Relaxed structures from a DFT study of Cl on C's site at the Si core of the basal 90° Shockley partial in SiC (P63mc)

They can include metastable forms and reference structures, such as a clean host or a free molecule. Learned potentials proposed many of the starting structures, and made any amorphous part.

The defect in the dipole's cell (C447ClSi448, net moment 1 μB), relaxed in r2SCAN:
896
Lattice="19.5304 -20.1947 -1.4829 17.7455 20.1947 1.5496 0 0 12.3107" pbc="T T T"
C 7.017 -2.981 -0.082
Si 5.341 -2.254 -0.096
C 19.12 -17.967 -0.001
Si 20.917 -17.342 -0.013
C 15.7 -15.411 0.019
C 20.992 -15.449 0.004
Si 17.475 -14.793 0.015
Si 22.784 -14.824 0.004
C 17.504 -12.904 0.026
C 22.819 -12.919 0.025
Si 15.737 -12.278 0.03
Si 21.045 -12.284 0.026
Si 26.391 -12.313 0.044
C 10.429 -10.419 0.031
C 15.736 -10.399 0.04
C 21.053 -10.39 0.038
C 26.4 -10.394 0.047
Si 13.962 -9.781 0.041
Si 19.273 -9.759 0.041
Si 24.619 -9.747 0.043
C 8.649 -7.954 0.006
C 24.614 -7.831 0.049
Si 10.421 -7.359 0.039
Si 26.395 -7.182 0.049
C 26.375 -5.261 0.05
C 31.824 -5.325 0.042
Si 6.939 -4.854 -0.03
Si 28.163 -4.611 0.021
C 33.75 -2.815 0.031
C 28.156 -2.62 0.02
Si 31.986 -2.159 0.024
C 13.941 -7.903 0.052
C 19.249 -7.863 0.053
C 29.976 -7.824 0.053
Si 15.695 -7.26 0.058
Si 21.02 -7.229 0.052
C 10.413 -5.51 0.061
C 15.642 -5.376 0.075
C 20.964 -5.339 0.061
Si 12.139 -4.821 0.08
Si 17.389 -4.727 0.072
Si 22.731 -4.689 0.057
C 12.083 -2.935 0.123
C 17.271 -2.836 0.085
C 22.606 -2.799 0.06
Si 15.476 -2.219 0.105
Si 20.778 -2.183 0.069
Si 26.166 -2.054 0.05
C 15.245 -0.334 0.13
C 20.544 -0.302 0.07
C 25.747 -0.222 0.068
Si 18.749 0.323 0.085
Si 23.99 0.366 0.071
Si 10.322 -2.409 0.153
Si 13.422 0.278 0.184
C 9.897 -0.575 0.449
C 8.312 -0.559 1.103
Si 7.894 -2.393 1.443
C 2.945 -0.318 1.433
Si 4.77 0.293 1.377
C 4.946 2.185 1.44
Si 6.784 2.769 1.443
Si 18.267 -17.326 1.544
C 23.664 -15.469 1.539
Si 20.12 -14.808 1.548
Si 7.768 -7.353 1.539
C 7.782 -5.497 1.523
C 4.446 -2.877 1.456
Si 2.725 -2.214 1.465
Si 36.715 0.336 1.542
C 6.824 4.678 1.496
Si 10.431 10.436 1.543
C 15.804 12.308 1.538
C 21.102 12.283 1.537
Si 17.59 12.929 1.534
Si 22.874 12.885 1.537
Si 12.249 12.965 1.534
C 17.652 14.823 1.519
C 22.913 14.762 1.516
Si 19.444 15.45 1.511
Si 14.114 15.479 1.522
C 19.567 17.348 1.485
Si 17.827 17.995 1.494
C 18.338 -15.438 1.551
Si 14.832 -14.778 1.563
C 14.857 -12.897 1.568
C 20.156 -12.911 1.562
C 25.491 -12.943 1.576
Si 13.089 -12.275 1.569
Si 18.387 -12.28 1.567
Si 23.715 -12.293 1.568
C 13.088 -10.409 1.576
C 18.39 -10.393 1.578
C 23.726 -10.388 1.579
Si 11.312 -9.81 1.572
Si 16.613 -9.765 1.581
Si 21.942 -9.753 1.58
Si 27.292 -9.748 1.589
C 11.302 -7.948 1.579
C 16.587 -7.876 1.594
C 21.926 -7.85 1.589
C 27.296 -7.817 1.589
Si 13.053 -7.3 1.593
Si 18.35 -7.242 1.594
Si 23.703 -7.208 1.589
Si 29.081 -7.18 1.591
C 13.018 -5.426 1.615
C 18.291 -5.356 1.607
C 23.661 -5.31 1.595
C 29.094 -5.225 1.588
Si 9.544 -4.919 1.601
Si 14.75 -4.753 1.618
Si 20.049 -4.712 1.603
Si 30.953 -4.696 1.584
Si 25.437 -4.643 1.593
C 14.648 -2.86 1.644
C 19.924 -2.821 1.61
C 31.004 -2.78 1.577
C 25.333 -2.748 1.594
Si 29.137 -2.416 1.582
Si 18.117 -2.2 1.623
Si 34.689 -2.188 1.564
Si 23.459 -2.147 1.6
C 17.902 -0.316 1.631
C 23.156 -0.28 1.602
C 34.911 -0.29 1.556
Cl 29.745 -0.197 1.569
Si 21.379 0.339 1.609
Si 26.666 0.485 1.597
Si 31.763 0.489 1.567
C 10.508 2.085 1.644
C 15.928 2.202 1.63
C 21.228 2.232 1.601
C 31.613 2.308 1.568
C 26.425 2.365 1.586
Si 12.301 2.769 1.638
Si 17.691 2.838 1.612
Si 22.969 2.877 1.593
Si 33.4 2.914 1.563
Si 28.151 2.987 1.576
C 12.235 4.673 1.596
C 17.608 4.727 1.591
C 22.911 4.763 1.582
C 28.178 4.848 1.576
Si 8.63 5.288 1.559
Si 14.019 5.331 1.592
Si 19.374 5.365 1.584
Si 24.657 5.43 1.58
Si 29.942 5.439 1.575
C 8.638 7.221 1.553
C 13.991 7.24 1.572
C 19.336 7.259 1.57
C 24.638 7.301 1.574
C 29.953 7.311 1.579
Si 12.205 7.863 1.566
Si 17.558 7.878 1.569
Si 22.866 7.893 1.569
Si 28.177 7.916 1.578
C 12.208 9.778 1.551
C 17.551 9.771 1.555
C 22.856 9.766 1.559
Si 15.778 10.405 1.551
Si 21.09 10.395 1.553
Si 26.397 10.377 1.567
C 9.56 -3.089 1.663
Si 12.866 -2.261 1.671
Si 16.095 0.309 1.657
C 12.573 -0.378 1.752
Si 10.705 0.185 1.887
Si 7.498 0.207 2.751
C 5.627 -0.36 2.886
Si 6.939 -4.854 3.047
C 7.017 -2.981 2.996
Si 5.341 -2.254 2.982
Si 2.091 0.322 2.983
C 7.689 2.106 2.971
C 2.253 2.214 3.002
Si 4.066 2.828 2.989
Si 5.936 5.334 3.037
Si 22.077 15.421 3.047
C 16.91 17.362 3.039
C 19.12 -17.968 3.078
Si 20.916 -17.343 3.065
C 15.695 -15.424 3.097
C 20.992 -15.449 3.082
Si 17.469 -14.799 3.094
Si 22.784 -14.824 3.083
C 17.502 -12.907 3.103
C 22.819 -12.919 3.103
Si 15.737 -12.276 3.108
Si 21.045 -12.284 3.104
Si 26.391 -12.313 3.122
C 10.428 -10.418 3.108
C 15.737 -10.398 3.117
C 21.053 -10.39 3.116
C 26.4 -10.394 3.125
Si 13.962 -9.781 3.118
Si 19.273 -9.759 3.119
Si 24.619 -9.747 3.121
C 8.649 -7.953 3.084
C 13.94 -7.902 3.13
C 19.249 -7.863 3.131
C 24.614 -7.831 3.127
C 29.976 -7.824 3.132
Si 10.421 -7.359 3.116
Si 15.695 -7.26 3.135
Si 21.02 -7.229 3.13
Si 26.395 -7.182 3.13
C 10.413 -5.51 3.138
C 20.964 -5.339 3.139
C 26.375 -5.261 3.133
C 31.825 -5.325 3.128
Si 17.389 -4.727 3.15
Si 22.731 -4.689 3.137
C 22.606 -2.799 3.142
C 33.751 -2.815 3.105
C 28.157 -2.621 3.147
Si 20.779 -2.183 3.149
Si 31.987 -2.159 3.122
Si 26.165 -2.053 3.136
C 32.304 -0.262 3.124
C 25.751 -0.222 3.131
Si 23.994 0.365 3.13
Si 34.109 0.353 3.119
C 34.226 2.245 3.102
C 23.845 2.26 3.128
C 28.995 2.395 3.141
Si 9.546 2.693 3.137
Si 20.343 2.852 3.14
Si 30.756 2.934 3.134
Si 25.554 2.96 3.12
C 9.529 4.628 3.116
C 14.931 4.711 3.135
C 20.267 4.739 3.125
C 25.538 4.828 3.114
C 30.811 4.806 3.113
Si 11.321 5.297 3.127
Si 16.706 5.353 3.127
Si 22.024 5.381 3.12
Si 27.295 5.458 3.113
C 11.311 7.221 3.107
C 16.669 7.252 3.11
C 21.992 7.268 3.11
C 27.293 7.322 3.114
Si 9.532 7.865 3.093
Si 14.885 7.871 3.108
Si 20.218 7.882 3.107
Si 25.517 7.909 3.111
C 9.538 9.79 3.082
C 14.883 9.772 3.093
C 20.207 9.767 3.094
C 25.511 9.771 3.105
Si 13.108 10.413 3.088
Si 18.44 10.402 3.091
Si 23.738 10.383 3.096
C 13.131 12.326 3.077
C 18.461 12.298 3.075
C 23.741 12.258 3.08
Si 14.926 12.94 3.075
Si 20.238 12.916 3.072
C 14.985 14.838 3.063
C 20.295 14.806 3.053
Si 16.791 15.462 3.056
C 15.642 -5.376 3.153
Si 12.139 -4.821 3.158
Si 28.163 -4.611 3.154
C 12.083 -2.935 3.201
C 17.271 -2.836 3.163
Si 10.322 -2.409 3.23
Si 15.476 -2.219 3.183
C 15.245 -0.334 3.208
C 20.544 -0.302 3.153
Si 18.749 0.323 3.166
C 13.24 2.171 3.188
C 18.591 2.216 3.152
Si 15.013 2.818 3.166
Si 13.422 0.278 3.262
C 9.897 -0.575 3.527
Si 28.533 0.624 3.476
C 8.312 -0.559 4.181
C 4.446 -2.877 4.533
Si 7.894 -2.393 4.521
Si 2.725 -2.214 4.543
C 2.944 -0.318 4.511
Si 4.77 0.293 4.455
C 4.946 2.185 4.518
Si 6.784 2.769 4.52
Si 18.259 -17.33 4.62
C 23.663 -15.469 4.617
C 18.336 -15.44 4.629
Si 14.835 -14.775 4.639
Si 20.117 -14.81 4.625
C 14.86 -12.894 4.646
C 20.155 -12.912 4.64
Si 13.091 -12.273 4.647
Si 18.386 -12.281 4.644
Si 23.715 -12.293 4.646
Si 11.312 -9.809 4.649
Si 7.768 -7.353 4.617
C 7.782 -5.496 4.6
Si 34.69 -2.189 4.646
C 34.923 -0.296 4.645
Si 36.717 0.334 4.625
Si 33.372 2.885 4.646
C 6.824 4.678 4.574
Si 8.63 5.288 4.637
C 8.638 7.221 4.631
C 13.991 7.24 4.65
C 19.336 7.259 4.648
Si 12.205 7.863 4.644
Si 17.558 7.879 4.647
Si 22.867 7.892 4.647
C 12.208 9.778 4.629
C 17.551 9.771 4.632
C 22.856 9.766 4.636
Si 10.431 10.436 4.621
Si 15.778 10.405 4.629
Si 21.09 10.395 4.631
Si 26.397 10.378 4.644
C 15.804 12.308 4.616
C 21.102 12.283 4.614
Si 17.59 12.929 4.612
Si 22.874 12.885 4.614
Si 12.249 12.965 4.617
C 17.652 14.823 4.597
C 22.912 14.762 4.593
Si 19.444 15.45 4.589
Si 14.115 15.479 4.602
C 19.567 17.348 4.562
Si 17.827 17.995 4.573
C 18.028 19.892 4.56
C 25.491 -12.943 4.654
C 13.088 -10.407 4.654
C 18.389 -10.394 4.656
C 23.726 -10.387 4.657
Si 16.613 -9.765 4.659
Si 21.942 -9.753 4.657
Si 27.292 -9.746 4.667
C 11.302 -7.947 4.656
C 16.587 -7.876 4.672
C 21.927 -7.85 4.667
C 27.297 -7.817 4.668
Si 13.053 -7.3 4.67
Si 18.35 -7.242 4.672
Si 23.704 -7.207 4.668
Si 29.082 -7.176 4.674
C 13.018 -5.426 4.692
C 18.291 -5.356 4.685
C 23.66 -5.31 4.674
C 29.099 -5.241 4.674
Si 9.544 -4.919 4.679
Si 14.75 -4.753 4.696
Si 20.049 -4.712 4.681
Si 30.934 -4.663 4.665
Si 25.437 -4.641 4.677
C 9.56 -3.089 4.741
C 14.648 -2.86 4.722
C 19.924 -2.821 4.689
C 31.016 -2.76 4.655
C 25.336 -2.748 4.677
Si 12.866 -2.261 4.748
Si 18.117 -2.2 4.701
Si 23.467 -2.146 4.68
Si 29.224 -2.042 4.676
C 17.902 -0.316 4.71
C 23.176 -0.275 4.682
C 29.669 -0.199 4.677
Si 16.095 0.309 4.736
Si 21.391 0.339 4.688
Si 31.43 0.393 4.658
Si 26.544 0.548 4.684
C 10.508 2.085 4.722
C 15.928 2.202 4.708
C 21.232 2.232 4.678
C 31.6 2.274 4.652
C 26.397 2.419 4.673
Si 12.301 2.769 4.715
Si 17.691 2.838 4.69
Si 22.974 2.875 4.67
Si 28.141 3.041 4.684
C 12.235 4.673 4.674
C 17.608 4.727 4.669
C 22.913 4.762 4.66
C 28.172 4.882 4.66
Si 14.019 5.331 4.67
Si 19.374 5.365 4.662
Si 24.659 5.427 4.656
Si 29.945 5.449 4.656
C 24.64 7.3 4.65
C 29.954 7.318 4.657
Si 28.177 7.918 4.655
C 12.573 -0.378 4.829
Si 10.704 0.185 4.964
Si 7.498 0.207 5.829
C 5.628 -0.36 5.964
C 7.689 2.106 6.049
Si 20.913 -17.343 6.142
Si 6.939 -4.854 6.125
C 7.017 -2.981 6.074
Si 5.341 -2.254 6.059
Si 2.091 0.322 6.062
C 2.253 2.214 6.081
Si 4.066 2.828 6.066
Si 5.935 5.334 6.115
Si 20.238 12.917 6.15
C 14.985 14.838 6.142
C 20.295 14.806 6.131
Si 22.077 15.421 6.124
Si 16.79 15.462 6.134
C 16.911 17.36 6.116
C 19.117 -17.969 6.154
C 15.697 -15.423 6.174
C 20.991 -15.45 6.16
Si 17.469 -14.8 6.171
Si 22.783 -14.825 6.16
C 17.503 -12.907 6.181
C 22.818 -12.919 6.181
Si 15.738 -12.276 6.185
Si 21.045 -12.284 6.181
Si 26.391 -12.312 6.2
C 10.429 -10.415 6.186
C 15.737 -10.397 6.196
C 21.053 -10.39 6.194
C 26.4 -10.394 6.203
Si 13.962 -9.78 6.196
Si 19.272 -9.759 6.197
Si 24.62 -9.744 6.198
C 8.648 -7.952 6.162
C 13.94 -7.902 6.208
C 19.249 -7.863 6.209
C 24.616 -7.828 6.205
C 29.977 -7.826 6.211
Si 10.421 -7.359 6.194
Si 15.695 -7.26 6.213
Si 21.02 -7.229 6.208
Si 26.399 -7.173 6.207
C 10.413 -5.51 6.216
C 15.642 -5.377 6.23
C 20.964 -5.339 6.217
C 26.385 -5.252 6.209
C 31.821 -5.32 6.201
Si 12.139 -4.821 6.235
Si 17.388 -4.727 6.227
Si 22.731 -4.688 6.214
Si 28.18 -4.565 6.211
C 17.27 -2.836 6.241
C 22.608 -2.798 6.219
C 33.755 -2.815 6.184
C 28.177 -2.591 6.201
Si 20.781 -2.184 6.226
Si 26.204 -2.054 6.211
Si 31.989 -2.146 6.194
C 20.549 -0.303 6.229
C 32.283 -0.264 6.175
C 25.791 -0.219 6.228
Si 18.752 0.323 6.243
Si 34.065 0.349 6.177
Si 24.013 0.366 6.221
Si 28.814 0.537 6.249
C 18.591 2.216 6.229
C 34.222 2.24 6.178
C 23.846 2.261 6.212
C 29.012 2.407 6.197
Si 9.546 2.693 6.215
Si 15.013 2.818 6.244
Si 20.344 2.852 6.216
Si 30.766 2.943 6.193
Si 25.55 2.973 6.215
C 9.529 4.628 6.193
C 14.931 4.711 6.213
C 20.267 4.739 6.202
C 25.535 4.839 6.201
C 30.817 4.818 6.19
Si 11.321 5.297 6.205
Si 16.706 5.353 6.205
Si 22.024 5.381 6.197
Si 27.291 5.473 6.199
C 11.311 7.221 6.184
C 16.669 7.252 6.188
C 21.992 7.269 6.187
C 27.291 7.333 6.195
Si 9.532 7.866 6.17
Si 14.885 7.871 6.186
Si 20.218 7.883 6.185
Si 25.515 7.913 6.189
C 9.538 9.79 6.16
C 14.883 9.772 6.171
C 20.207 9.767 6.172
C 25.51 9.774 6.183
Si 13.108 10.413 6.167
Si 18.439 10.402 6.168
Si 23.737 10.385 6.174
C 13.131 12.326 6.156
C 18.46 12.299 6.153
C 23.74 12.259 6.158
Si 14.926 12.941 6.153
C 12.083 -2.935 6.279
Si 10.322 -2.409 6.308
Si 15.476 -2.219 6.26
C 15.244 -0.334 6.285
Si 13.422 0.278 6.34
C 13.24 2.171 6.266
C 9.897 -0.575 6.604
C 8.312 -0.559 7.259
Si 4.771 0.293 7.533
C 4.446 -2.877 7.611
Si 7.894 -2.393 7.599
Si 2.725 -2.214 7.621
C 2.946 -0.319 7.588
C 4.947 2.185 7.596
Si 6.784 2.769 7.598
C 19.567 17.348 7.64
C 18.03 19.89 7.64
Si 18.258 -17.33 7.696
C 23.663 -15.47 7.694
C 18.336 -15.44 7.707
Si 14.835 -14.776 7.714
Si 20.117 -14.81 7.703
C 14.859 -12.894 7.723
C 20.155 -12.912 7.718
C 25.491 -12.943 7.732
Si 13.091 -12.273 7.725
Si 18.386 -12.281 7.722
Si 23.716 -12.292 7.723
C 13.088 -10.407 7.733
C 18.389 -10.394 7.734
C 23.727 -10.387 7.734
Si 11.312 -9.809 7.728
Si 16.613 -9.765 7.737
Si 21.943 -9.752 7.735
Si 27.293 -9.744 7.744
C 11.302 -7.947 7.735
C 16.587 -7.876 7.749
C 21.928 -7.849 7.745
C 27.298 -7.815 7.745
Si 7.768 -7.353 7.695
Si 13.053 -7.3 7.748
Si 18.35 -7.242 7.75
Si 23.706 -7.205 7.745
Si 29.081 -7.168 7.747
C 7.782 -5.496 7.678
C 29.099 -5.232 7.743
Si 30.933 -4.659 7.739
Si 25.442 -4.636 7.748
C 31.019 -2.764 7.731
C 25.344 -2.743 7.749
Si 34.688 -2.186 7.719
Si 29.229 -2.031 7.733
C 34.906 -0.292 7.712
C 29.718 -0.198 7.718
Si 36.705 0.334 7.698
Si 31.457 0.383 7.719
C 31.603 2.276 7.724
C 26.424 2.394 7.741
Si 22.969 2.876 7.747
Si 33.37 2.885 7.718
Si 28.157 3.026 7.73
C 6.824 4.678 7.652
C 17.608 4.727 7.746
C 22.911 4.763 7.737
C 28.176 4.878 7.731
Si 8.63 5.288 7.715
Si 14.019 5.331 7.747
Si 19.374 5.365 7.739
Si 24.654 5.437 7.734
Si 29.945 5.452 7.73
C 8.638 7.221 7.708
C 13.991 7.24 7.727
C 19.336 7.259 7.726
C 24.637 7.307 7.729
C 29.954 7.321 7.735
Si 12.205 7.864 7.722
Si 17.558 7.879 7.724
Si 22.865 7.895 7.725
Si 28.177 7.923 7.734
C 12.208 9.778 7.707
C 17.551 9.771 7.71
C 22.855 9.768 7.714
Si 10.432 10.437 7.7
Si 15.778 10.405 7.707
Si 21.089 10.396 7.708
Si 26.396 10.379 7.722
C 15.804 12.308 7.694
C 21.101 12.283 7.692
Si 17.589 12.929 7.69
Si 22.874 12.886 7.692
Si 12.247 12.972 7.693
C 17.652 14.822 7.675
C 22.912 14.763 7.671
Si 19.444 15.45 7.666
Si 14.11 15.483 7.679
Si 17.827 17.994 7.651
C 13.018 -5.426 7.77
C 18.291 -5.356 7.762
C 23.663 -5.308 7.75
Si 9.544 -4.919 7.756
Si 14.75 -4.753 7.774
Si 20.048 -4.712 7.758
C 9.56 -3.089 7.819
C 14.648 -2.861 7.799
C 19.923 -2.821 7.765
Si 12.866 -2.261 7.826
Si 18.117 -2.2 7.778
Si 23.474 -2.148 7.755
C 17.902 -0.316 7.786
C 23.181 -0.278 7.757
Si 16.095 0.309 7.813
Si 21.393 0.339 7.764
Si 26.684 0.529 7.758
C 10.508 2.085 7.8
C 15.928 2.202 7.785
C 21.23 2.231 7.756
Si 12.301 2.769 7.793
Si 17.691 2.838 7.767
C 12.235 4.673 7.752
C 12.572 -0.378 7.907
Si 10.704 0.185 8.042
Si 7.498 0.207 8.907
C 5.628 -0.36 9.042
Si 5.341 -2.254 9.137
Si 2.091 0.322 9.136
C 7.689 2.106 9.126
Si 4.066 2.828 9.143
C 19.12 -17.968 9.23
Si 20.916 -17.343 9.219
C 20.992 -15.449 9.237
Si 17.468 -14.799 9.248
Si 22.784 -14.824 9.237
C 8.649 -7.953 9.239
Si 6.939 -4.854 9.203
C 7.017 -2.981 9.151
Si 28.813 0.535 9.18
C 2.253 2.214 9.157
Si 5.935 5.334 9.192
Si 9.532 7.866 9.248
C 9.538 9.79 9.237
C 14.883 9.772 9.248
C 20.207 9.767 9.25
Si 13.107 10.415 9.244
Si 18.44 10.402 9.246
C 13.131 12.328 9.233
C 18.461 12.298 9.231
C 23.74 12.259 9.236
Si 14.925 12.942 9.23
Si 20.238 12.917 9.228
C 14.984 14.838 9.219
C 20.295 14.806 9.209
Si 22.077 15.421 9.202
Si 16.789 15.463 9.212
C 16.911 17.361 9.195
C 15.695 -15.425 9.252
C 17.502 -12.907 9.259
C 22.819 -12.919 9.258
Si 15.737 -12.277 9.263
Si 21.045 -12.284 9.259
Si 26.391 -12.312 9.277
C 10.429 -10.418 9.265
C 15.736 -10.398 9.274
C 21.053 -10.389 9.271
C 26.4 -10.394 9.28
Si 13.962 -9.781 9.274
Si 19.273 -9.758 9.274
Si 24.62 -9.744 9.275
C 13.94 -7.903 9.286
C 19.249 -7.863 9.286
C 24.616 -7.828 9.282
C 29.977 -7.826 9.285
Si 10.421 -7.359 9.272
Si 15.695 -7.26 9.291
Si 21.02 -7.228 9.285
Si 26.399 -7.173 9.282
C 10.413 -5.51 9.294
C 15.642 -5.377 9.308
C 20.964 -5.339 9.294
C 26.384 -5.252 9.285
C 31.821 -5.319 9.279
Si 12.139 -4.821 9.313
Si 17.388 -4.727 9.305
Si 22.731 -4.688 9.29
Si 28.179 -4.565 9.275
C 17.27 -2.836 9.318
C 22.608 -2.798 9.293
C 33.754 -2.815 9.262
C 28.177 -2.592 9.274
Si 15.476 -2.219 9.338
Si 20.78 -2.184 9.302
Si 26.203 -2.054 9.286
Si 31.988 -2.146 9.261
C 20.549 -0.303 9.304
C 32.28 -0.264 9.265
C 25.787 -0.218 9.282
Si 18.751 0.323 9.319
Si 34.064 0.349 9.251
Si 24.01 0.367 9.291
C 13.24 2.171 9.343
C 18.591 2.216 9.307
C 34.221 2.24 9.255
C 23.845 2.262 9.283
C 29.009 2.404 9.26
Si 9.546 2.693 9.292
Si 15.013 2.818 9.321
Si 20.344 2.852 9.295
Si 30.764 2.942 9.257
Si 25.548 2.974 9.267
C 9.529 4.628 9.271
C 14.931 4.711 9.29
C 20.267 4.739 9.28
C 25.535 4.84 9.269
C 30.816 4.817 9.266
Si 11.321 5.297 9.282
Si 16.706 5.353 9.283
Si 22.024 5.381 9.275
Si 27.291 5.473 9.265
C 11.311 7.221 9.262
C 16.669 7.252 9.266
C 21.992 7.269 9.265
C 27.291 7.332 9.27
Si 14.885 7.872 9.263
Si 20.218 7.883 9.263
Si 25.515 7.913 9.267
C 25.51 9.774 9.261
Si 23.737 10.385 9.251
C 12.083 -2.935 9.356
Si 10.322 -2.409 9.386
C 15.244 -0.334 9.363
Si 13.422 0.278 9.417
C 9.897 -0.575 9.682
C 8.312 -0.559 10.336
Si 4.77 0.293 10.61
C 4.446 -2.877 10.689
Si 7.894 -2.393 10.676
Si 2.725 -2.214 10.698
C 2.944 -0.318 10.665
C 4.946 2.185 10.673
Si 6.784 2.769 10.675
C 6.824 4.678 10.729
C 22.913 14.762 10.749
Si 19.444 15.45 10.744
C 19.567 17.348 10.718
Si 17.826 17.994 10.727
C 18.029 19.89 10.712
Si 18.266 -17.326 10.772
C 23.664 -15.469 10.772
C 18.338 -15.438 10.784
Si 14.831 -14.778 10.79
Si 20.12 -14.808 10.78
C 14.857 -12.897 10.8
C 20.156 -12.911 10.795
C 25.491 -12.943 10.809
Si 13.089 -12.276 10.803
Si 18.387 -12.28 10.799
Si 23.716 -12.293 10.801
C 13.088 -10.409 10.811
C 18.39 -10.393 10.811
C 23.727 -10.387 10.811
Si 11.312 -9.81 10.806
Si 16.613 -9.765 10.814
Si 21.943 -9.752 10.812
Si 27.292 -9.746 10.821
C 11.302 -7.948 10.812
C 16.587 -7.876 10.827
C 21.927 -7.85 10.822
C 27.297 -7.817 10.822
Si 7.769 -7.353 10.772
Si 13.053 -7.3 10.826
Si 18.35 -7.242 10.827
Si 23.704 -7.207 10.821
Si 29.082 -7.176 10.819
C 7.782 -5.497 10.756
C 13.018 -5.426 10.848
C 18.291 -5.356 10.84
C 23.66 -5.31 10.827
C 29.099 -5.24 10.813
Si 9.544 -4.92 10.834
Si 20.049 -4.712 10.835
Si 30.933 -4.663 10.813
Si 25.436 -4.641 10.819
C 19.924 -2.821 10.842
C 31.015 -2.759 10.808
C 25.336 -2.747 10.822
Si 34.689 -2.189 10.793
Si 23.466 -2.146 10.83
Si 29.222 -2.043 10.792
C 23.174 -0.275 10.833
C 34.922 -0.295 10.779
C 29.659 -0.199 10.761
Si 21.389 0.339 10.84
Si 36.716 0.334 10.77
Si 31.425 0.393 10.782
Si 26.524 0.55 10.828
C 21.232 2.232 10.833
C 31.598 2.273 10.795
C 26.393 2.421 10.81
Si 17.691 2.838 10.845
Si 22.974 2.875 10.825
Si 33.37 2.885 10.791
Si 28.14 3.038 10.779
C 12.235 4.673 10.829
C 17.608 4.727 10.824
C 22.913 4.762 10.815
C 28.171 4.88 10.802
Si 8.63 5.288 10.792
Si 14.019 5.331 10.825
Si 19.374 5.365 10.817
Si 24.659 5.427 10.813
Si 29.944 5.448 10.804
C 8.638 7.221 10.786
C 13.991 7.24 10.805
C 19.336 7.259 10.803
C 24.64 7.3 10.807
C 29.954 7.318 10.812
Si 12.205 7.864 10.799
Si 17.558 7.879 10.802
Si 22.867 7.892 10.803
Si 28.177 7.918 10.812
C 12.208 9.778 10.784
C 17.551 9.771 10.788
C 22.856 9.766 10.792
Si 10.432 10.437 10.775
Si 15.778 10.405 10.785
Si 21.09 10.395 10.786
Si 26.397 10.378 10.8
C 15.804 12.308 10.771
C 21.102 12.283 10.77
Si 17.589 12.929 10.767
Si 22.874 12.885 10.77
Si 12.247 12.972 10.769
C 17.652 14.823 10.752
Si 14.11 15.483 10.756
Si 14.75 -4.753 10.851
C 9.56 -3.089 10.897
C 14.648 -2.86 10.877
Si 12.866 -2.261 10.904
Si 18.116 -2.2 10.855
C 17.902 -0.316 10.863
Si 16.095 0.309 10.89
C 10.509 2.085 10.877
C 15.928 2.202 10.863
Si 12.301 2.769 10.871
C 12.573 -0.378 10.985
Si 10.705 0.185 11.12
Si 7.498 0.207 11.984
Si 28.533 0.622 11.973
C 5.627 -0.36 12.119
Si 2.091 0.322 12.215
C 7.689 2.106 12.204
C 2.253 2.214 12.235
Si 4.066 2.828 12.221
C 32.3 -0.262 12.317
Si 34.106 0.353 12.308
C 34.226 2.244 12.33
C 28.993 2.392 12.318
Si 30.755 2.932 12.317
C 9.529 4.628 12.349
C 30.81 4.805 12.344
Si 5.936 5.334 12.27
C 11.311 7.221 12.339
C 16.669 7.252 12.343
C 21.992 7.268 12.342
Si 9.532 7.866 12.325
Si 14.885 7.871 12.341
Si 20.218 7.882 12.34
Si 25.517 7.909 12.346
C 9.538 9.79 12.315
C 14.883 9.772 12.326
C 20.207 9.767 12.327
C 25.511 9.771 12.339
Si 13.107 10.413 12.32
Si 18.44 10.402 12.324
Si 23.738 10.383 12.329
C 13.131 12.326 12.309
C 18.46 12.298 12.309
C 23.741 12.258 12.313
Si 14.926 12.941 12.307
Si 20.238 12.916 12.305
C 14.985 14.838 12.296
C 20.295 14.806 12.286
Si 22.077 15.421 12.28
Si 16.79 15.462 12.289
C 16.911 17.36 12.273
C 13.24 2.171 12.421
C 18.591 2.216 12.384
C 23.844 2.261 12.367
Si 9.546 2.693 12.37
Si 15.013 2.818 12.399
Si 20.343 2.852 12.372
Si 25.553 2.962 12.365
C 14.931 4.711 12.368
C 20.267 4.739 12.357
C 25.538 4.829 12.357
Si 11.321 5.297 12.36
Si 16.706 5.353 12.36
Si 22.024 5.381 12.353
Si 27.295 5.458 12.351
C 27.293 7.321 12.351
C 18.028 19.891 13.791
